the intrinsic stacking fault on (111) in a random diamond-cubic Si0.833Sn0.167 alloy (segregation-free) was studied in PBEsol on r²SCAN geometries (remark: the same calculation in r2SCAN missed its lab check), where its stacking fault energy (SFE) equals 28.4 mJ/m².
Within rev-vdW-DF2, the (100) surface of pentamolybdenum trisilicide (Mo₅Si₃) [I4/mcm] (outer planes as cut: Mo2/Si2/Mo2/Mo2Si2 at depths of 0.0/0.6/1.4/2.2 Å, axes: 9.7 × 9.7 × 4.9 Å) (remark: not checked against measurements) is found to have a surface energy per unit area of 3.04 J/m2.
Within r2SCAN, zinc blende GaN with Ge on 6.25% of the cation sites and compensating vacancies on 2.08% of the cation sites (stress-free, one quasi-random Ga44Ge3N48 cell) (remark: the same calculation in HSE06 missed its lab check) is found to have a theoretical bandgap (counting any defect levels) of 1.15 eV.
Within B3LYP-D4/C-PCM, the second transition state in the aqueous cleavage of the Si-Si bond of SiH2(SiH3)-SiH3 (a cluster model of silicon) by water (helped by NH3) (3 further explicit waters, etchant at 1 mol/L, associative path; at this point: Si-Si breaks) is found to have a distance between the central Si and the leaving Si of 2.850 Å and a magnitude of the unstable-mode frequency of 111 cm⁻¹.
Within ωB97M-V/SMD//B3LYP-D4 with no outer waters, the aqueous conversion of [Mn(OH)4(H2O)2]⁻ (octahedral, quintet) to [Mn(OH)4(H2O)]⁻ (square pyramidal, quintet) (H₂O(l) used to balance the equation) (remark: not checked against measurements; a structure keeps a stray imaginary mode) is found to have a ΔG⦵ at 25 °C of -9.2 kJ mol⁻¹.
An O atom (bonded to 1 In, 1 Ga and 1 Zn; 2.78 Å from the defect) at an O vacancy holding two H (charge 0; as two H on metals; the missing O was bonded to 2 Ga and 1 Zn; nearest metals Ga at 1.9 Å, Ga at 2.0 Å, Zn at 2.2 Å, Ga at 3.1 Å and Ga at 3.2 Å) in amorphous 1:3:2 indium-gallium-zinc oxide was studied in r2SCAN (remark: not checked against measurements; a learned potential made the glass; with the core hole its sign may differ), where its O 1s XPS binding energy shift (initial-state approximation) referenced to the mean of all O sites in the defect-free film equals -0.87 eV and its O 1s binding energy shift without final-state effects, relative to the same atom in the absence of the defect equals -0.06 eV.
Within HSE06 on r²SCAN geometries, an H atom (neighbours Ga at 1.59 Å (which has 3 O), Zn at 1.94 Å (4 O); nearest O at 2.63 and 2.74 Å; H at 2.24 Å) at an O vacancy holding two H (charge 0; as two H on metals; the missing O was bonded to 2 In, 1 Ga and 1 Zn; nearest metals Zn at 1.9 Å, Ga at 2.1 Å, In at 2.5 Å, In at 3.1 Å and In at 3.6 Å) in amorphous 3:2:1 indium-gallium-zinc oxide (remark: such values missed their lab check, which had only other elements; a learned potential made the glass) is found to have a NQCC C_Q for ²H of 0.080 MHz and an EFG asymmetry parameter η of 0.13.
A free-standing 1.13 nm thick (110) film of MoSi2 [I4/mmm] (5 atomic layers, with 5.6 H atoms/nm² adsorbed in an ordered layer on the top face) was studied in RPBE on rescaled r²SCAN geometries, where its Fermi-level DOS normalized per conductor atom equals 0.309 states/(eV atom).
Within HSE06 ΔSCF on r²SCAN+rVV10 geometries, a surface Hf atom (bonded to 6 O, and to F of the adsorbate; 3.2 Å below the adsorbate-free surface's top heavy atom; one of 2 alike) beside intact adsorbed HfF4 on amorphous HfO2 with 6.7 OH per nm² (coverage 0.84 per nm²) (remark: its lab check passed, but had no case like this; one small patch, and a learned potential made the glass; less sure for a transition metal in a compound) is found to have a XPS chemical shift of Hf 4f7/2 from the substrate component of 0.50 eV.
Within transition-state theory on optB88-vdW//r²SCAN+rVV10, the reaction O-H* + Hf(MeCp)2Me(OMe) → O-Hf(MeCp)2Me* + MeOH (Hf(MeCp)2Me(OMe) = methoxo(methyl)bis(methylcyclopentadienyl)hafnium) at a full inhibitor layer of (dimethylamino)trimethylsilane (bound by SiMe3(NMe2) + H* → SiC3H9* + C2H7N; 2.8 per nm²) on a-SiO₂ (4.1 OH/nm²) (supercell area 1.45 nm², p_gas = 10 Pa) (remark: not checked against measurements; a higher saddle may lie on the way; one patch of a glass that a learned potential made; the slab has a lower form; with estimated vibrations) is found to have an Arrhenius activation energy for reaction from the adsorbed state (250 °C) of 3.15 eV, a common logarithm of the forward reaction rate coefficient (per second, from the adsorbed state) at 250 °C of -20.2 and a decadic logarithm of the reaction probability per incident molecule at 250 °C of -30.7.
the tellurium–cesium neutral-atom pair in isolation (lowest electronic state found, classical scattering, repulsive part of the potential, vs. center-of-mass energy) was studied in scalar-relativistic ωB97M-V (remark: not checked against measurements), where its MTCS at 100 eV equals 6.51 Å², its MTCS at 300 eV equals 3.99 Å², its MTCS at 1000 eV equals 2.19 Å² and its MTCS at 3000 eV equals 1.15 Å².
Within harmonic transition-state theory on r²SCAN+rVV10//rev-vdW-DF2, the reaction Hf(NH)* → HfN* + H* on Hf/N-terminated HfN(100) (remark: the same calculation in rev-vdW-DF2 missed its lab check on barriers; the program warned about an electronic state; the barrier may be too low, as DFT didn't follow the whole path) is found to have a base-10 logarithm of the forward reaction rate constant in s⁻¹ at 200 °C of 4.0, a base-10 logarithm of the forward reaction rate constant in s⁻¹ at 300 °C of 5.4, a base-10 logarithm of the forward reaction rate constant in s⁻¹ at 400 °C of 6.4 and a log10 of the reverse rate constant in s⁻¹ at 300 °C, per site at unit coverages of 3.5.
V_O in alpha-aluminum(III) oxide (BTE-RTA, T = 300 K, q = +2, n_def = 1e20 cm⁻³, carrier-phonon scattering not included) was studied in r²SCAN + T-matrix and Boltzmann transport (remark: this method missed its lab check on dopants that give free carriers; the defect's scattering is probably a little low; a lower structure may have been missed; this charge state may not be the stable one), where its phonon frequency f_50 at 50% of the accumulated κph equals 4.4 THz and its phonon MFP at 50% thermal conductivity accumulation equals 60 nm.
the electron-attachment-induced fragmentation of vapor-phase TeH(SH) into Te(SH)⁻ and neutral H was studied in CCSD(T)//ωB97X-D3(BJ) (remark: not checked against measurements), where its reaction threshold energy from thermochemistry at 0 K equals 0.54 eV.
Migration of the Ru interstitial in tungsten monocarbide (WC) [P6̄m2] was studied in RPBE on r²SCAN geometries (remark: not checked against measurements), where its migration energy in the (001) plane equals 0.82 eV, its upper bound on the migration barrier for three-dimensional diffusion equals 3.48 eV and its E_sol of Ru at the highest saddle point (μ_Ru = E_bulk) equals 11.35 eV.
The band of the symmetric Mo-Cl stretch of Cl bonded to Mo (one mode per cell) at the reacting site after the step N-H* + MoCl5 → N-MoCl4* + HCl on β-Si₃N₄(0001) with 6.0 NH₂/nm² and 6.0 NH/nm² (simulation cell of 1.5 nm²) was studied in PBEsol (remark: not checked against measurements; the product may have lower forms; less sure, as it couples to atoms that were held), where its IR intensity per cell with the field normal to the surface equals 2.1 km/mol.
Within rev-vdW-DF2, the reaction Ru(cyclo[C(CHCH3)CHCHCHCH])* → Ru* + cyclo[C(CHCH3)CHCHCHCH]* on Ru/Si-terminated CsCl-type RuSi(110) (remark: this method missed its lab check) is found to have a barrier height from the adsorbed reactant to the transition state of 2.03 eV.
Within r2SCAN, a Ga atom (bonded to 4 O; 3.36 Å from the defect) at an O vacancy holding one H (charge +1; as H on metal; the missing O was bonded to 3 Ga; nearest metals Ga at 1.9 Å, Ga at 2.1 Å, Ga at 2.3 Å, In at 3.0 Å and Ga at 3.4 Å) in amorphous In-Ga oxide (In:Ga = 1:5) (remark: not checked against measurements; a learned potential made the glass; without the cell's charged background, about 0.2 eV higher per unit of positive charge; with the core hole its sign may differ) is found to have a Ga 1s XPS binding energy shift (initial-state approximation) referenced to the mean of all Ga sites in the defect-free film of 0.54 eV and a Ga 1s binding energy shift without final-state effects, relative to the same atom in the absence of the defect of -0.05 eV.
The reaction Mo(NtBu)2(NMe2)2 → Mo(NtBu)(NMe2)2* + NtBu* (Mo(NtBu)2(NMe2)2 = bis(tert-butylimido)bis(dimethylamido)molybdenum) at a full inhibitor layer of 3-hexyne (bound by hexyne → C6H9* + ½ H2; 3.4 per nm²) on bare W(110) (1.48 nm² cell, gas at 10 Pa) was studied in transition-state theory on optB88-vdW//r²SCAN+rVV10 (remark: not checked against measurements; from a constrained structure, not a true saddle; its electronic state is in doubt; with estimated vibrations), where its common logarithm of the forward reaction rate coefficient (per second, from the adsorbed state) at 250 °C equals -61.9.
A Zn atom (neighbours O at 1.92, 1.98, 2.01, 2.22 and 2.41 Å; nearest metal Ga at 2.93 Å; 2.65 Å from the defect) at interstitial H (charge 0; as H on metal; nearest metals Zn at 1.8 Å, Zn at 1.8 Å, Zn at 2.7 Å, Zn at 2.9 Å and Zn at 2.9 Å) in a-Ga-Zn-O (cation ratio Ga:Zn = 1:5) was studied in r2SCAN (remark: a learned potential made the glass; the isotropic part lacks core polarization; this form is never the stable one in HSE06), where its zinc-67 isotropic hyperfine constant equals -7.6 MHz, its smallest-magnitude principal value of the ⁶⁷Zn hyperfine tensor equals -7.4 MHz, its principal value of A(⁶⁷Zn) with the second-largest magnitude equals -7.6 MHz and its largest-magnitude principal value of the ⁶⁷Zn hyperfine tensor equals -7.7 MHz.
Within r2SCAN, an O atom (neighbours Ga at 1.86 Å (which has 4 O), Zn at 2.03 Å (5 O), In at 2.20 Å (6 O), In at 2.31 Å (6 O); 3.73 Å from the defect) at an O vacancy holding one H (charge +1; as H on metal; the missing O was bonded to 1 In, 2 Ga and 1 Zn; nearest metals Zn at 2.0 Å, Ga at 2.2 Å, In at 2.3 Å, Zn at 3.3 Å and Ga at 3.4 Å) in amorphous InGaZnO4 (remark: such values missed their lab check; a learned potential made the glass; includes a lasting rearrangement of the glass) is found to have a NQCC C_Q for ¹⁷O of -3.57 MHz and an EFG asymmetry parameter η of 0.67.
An O atom (neighbours Zn at 2.05 Å (which has 4 O), Zn at 2.06 Å (4 O), In at 2.22 Å (5 O), In at 2.28 Å (5 O); H at 2.14 Å; 2.14 Å from the defect) at interstitial H (charge 0; as H on metal; nearest metals Zn at 1.8 Å, Zn at 1.9 Å, In at 2.1 Å, Zn at 2.1 Å and In at 3.2 Å) in amorphous 5:1:6 indium-gallium-zinc oxide was studied in HSE06 on r²SCAN geometries (remark: a learned potential made the glass; the structure isn't a minimum in HSE06; this form is never the stable one in HSE06), where its ¹⁷O isotropic hyperfine coupling constant equals -52.0 MHz, its smallest-magnitude principal value of the ¹⁷O hyperfine tensor equals -18.0 MHz, its intermediate-magnitude principal value of the ¹⁷O hyperfine tensor equals -19.0 MHz and its principal ¹⁷O hyperfine coupling constant of largest magnitude equals -118 MHz.
CH₂NH* → CH₂N* + H* on Al/Ir-terminated IrAl(110) was studied in RPBE//rev-vdW-DF2, where its barrier height from the adsorbed reactant to the transition state equals 1.14 eV and its saddle-point energy with respect to the gaseous reactant equals 0.31 eV.
Within ωB97M-V//ωB97X-D3(BJ), the gas-phase fragmentation [Ga(OAc)]⁺ → Ga⁺ + OAc (remark: not checked against measurements) is found to have an energy of dissociation at 0 K of 1.69 eV.